Simulation summary

Task: estimate the r2SCAN result for RhSr (space group No. 221).
Answer: net magnetic moment μ 0.00 μB/atom

Task: estimate the r2SCAN result for CaO5ReTl (space group No. 63).
Answer: net magnetic moment μ 0.00 μB/atom

Task: estimate the r²SCAN+rVV10 result for Li4Rb2S8SbV (space group No. 111).
Answer: net magnetic moment μ 0.00 μB/atom

Task: estimate the PBEsol result for Na4Cu6ZnP16 (space group I-43m).
Answer: net magnetic moment μ 0.00 μB/atom

Task: estimate the r2SCAN result for B12BeH12 (space group No. 15).
Answer: net magnetic moment μ 0.00 μB/atom

Q: What does r²SCAN+rVV10 give for CdClHS (space group No. 186)?
A: The net magnetic moment μ is 0.00 μB/atom.

Q: What does HSE06 give for Sc2AlSiSe4 (space group P-3m1)?
A: The net magnetic moment μ is 0.00 μB/atom.

Task: estimate the r²SCAN+U+rVV10 result for Bi3CuO5 (space group P21/m).
Answer: net magnetic moment μ 0.00 μB/atom

Task: estimate the r2SCAN result for B3BaFFe3Gd (space group No. 129) (remark: the magnetic order is undecided).
Answer: net magnetic moment μ 0.49 μB/atom

Task: estimate the r2SCAN result for chromium arsenide (space group No. 194).
Answer: net magnetic moment μ 0.00 μB/atom
When CrAs (zincblende, F-43m) is measured, the saturation moment per atom is 1.5 μB (film, 300 K, epitaxial on GaAs(001), field in plane, SQUID magnetometry).

Q: What does r2SCAN give for LiInO2 (space group C2/m)?
A: The net magnetic moment μ is 0.00 μB/atom.

Task: estimate the PBEsol result for Hf3Hg2N5PbSc3 (space group No. 160).
Answer: net magnetic moment μ 0.00 μB/atom

Q: What does r²SCAN+rVV10 give for BaCdSe2 (space group No. 62)?
A: The net magnetic moment μ is 0.00 μB/atom.

Task: estimate the r²SCAN+rVV10 result for AuBaC8 (space group No. 12).
Answer: net magnetic moment μ 0.00 μB/atom

Q: What does r2SCAN give for Ca2O5Sb2 (space group No. 11)?
A: The net magnetic moment μ is 0.00 μB/atom.

Q: What does r2SCAN give for Hf2Te (space group C2/m)?
A: The net magnetic moment μ is 0.00 μB/atom.

Q: What does SCAN give for SnMoO4 (space group I41md)?
A: The net magnetic moment μ is 0.33 μB/atom.

Q: What does r²SCAN+rVV10 give for GaMo3Te3 (space group No. 176)?
A: The net magnetic moment μ is 0.00 μB/atom.

Q: What does PBEsol give for zirconium silicon sulfide (space group No. 129)?
A: The net magnetic moment μ is 0.00 μB/atom.

Q: What does r2SCAN give for AgI12K5Pb3 (space group No. 6)?
A: The net magnetic moment μ is 0.00 μB/atom.

Q: What does r2SCAN give for Ac5Si3 (space group No. 193) (remark: the magnetic order is undecided)?
A: The net magnetic moment μ is 0.08 μB/atom.

Q: What does PBEsol give for C5Hf6Hg4 (space group No. 164)?
A: The net magnetic moment μ is 0.00 μB/atom.

Task: estimate the HSE06+D3 result for luzonite-type In0.75Ga0.25As (space group No. 215).
Answer: net magnetic moment μ 0.00 μB/atom

Q: What does r2SCAN give for CaScMg7Sn (space group Amm2) (remark: the magnetic order is undecided)?
A: The net magnetic moment μ is 0.00 μB/atom.

Task: estimate the r²SCANh result for Ga8Ho3 (space group No. 71) (remark: 4f moments left out).
Answer: net magnetic moment μ 0.00 μB/atom

Q: What does HSE06 give for La3NP2 (space group No. 62)?
A: The net magnetic moment μ is 0.00 μB/atom.

Task: estimate the PBEsol result for LaYO2 (space group Pnma).
Answer: net magnetic moment μ 0.00 μB/atom

Task: estimate the r2SCAN result for HSeTb (space group No. 187) (remark: 4f moments left out).
Answer: net magnetic moment μ 0.00 μB/atom

Task: estimate the r²SCAN+U result for Ge3Mg3O12V2 (space group No. 146).
Answer: net magnetic moment μ 0.00 μB/atom

Q: What does r2SCAN give for CaIn3Na3O9Sr2 (space group No. 5)?
A: The net magnetic moment μ is 0.00 μB/atom.

Q: What does r2SCAN give for B2Li3N4Y (space group No. 164)?
A: The net magnetic moment μ is 0.00 μB/atom.

Q: What does r2SCAN give for ordered Mg0.75Cd0.25O (space group No. 65)?
A: The net magnetic moment μ is 0.00 μB/atom.